Calculated properties

Compound	Symmetry	Theory	Result
Pd6BiSb2	P-62m	r2SCAN	minimum Pd–Sb interatomic distance 2.63 Å; minimum Pd–Bi interatomic distance 2.83 Å
C4H5AgN2	P21/c	r2SCAN	electronic band gap at the r2SCAN level without SOC 3.78 eV
Cu5Sb	Cmmm	r2SCAN	CIELAB lightness L* 81; a* coordinate in CIELAB color space -3; b* coordinate in CIELAB colour space 5; C*_ab 6
Li3Tm3ZrS8	R-3m	r2SCAN	in-plane (ab) electron effective mass 0.60 m0; m_e* along c 1.1 m0
BaIr4In2Ge4	I-42m	r2SCAN	ab-plane hole mass 0.50 m0; hole mass parallel to the c-axis 0.24 m0
CuHPO3·2H2O	P212121	r2SCAN	distance to the convex hull 114 meV atom⁻¹; cohesion energy 3.99 eV atom⁻¹; ρ 2.73 g cm⁻³
ZrNb4Mo	C2/m	r2SCAN	principal component of the electric field gradient at the zirconium site 2.63 ×10²¹ V/m²; EFG asymmetry parameter η at the Zr site 0.27; magnitude of the Zr quadrupole coupling constant 11.2 MHz; highest Zr NQR frequency 3.31 MHz; principal component of the electric field gradient at the molybdenum site 4.78 ×10²¹ V/m²; EFG asymmetry parameter η at the Mo site 0.42
Ca2RuGaN	P4/mmm	r2SCAN	density of states at the Fermi level 0.27 per eV per atom